Within PBEsol on HSE06 geometries, Au at the Ga position in wurtzite GaN (space group No. 186) (charge +1, spin 3/2, about C3v symmetry, nucleus: Ga with 4 N at 1.93 to 1.96 Å, 3.25 Å from the atom with the most spin, mean of 3 alike) is found to have a C<sub>Q</sub>(⁶⁹Ga) of 11.4 MHz and a N↑ − N↓ in the atom's Voronoi cell of 0.006 electrons.